Calculated properties

* trigonal LiMnSe2 (P-3m1): r2SCAN average volume per atom 19.0 Å^3/atom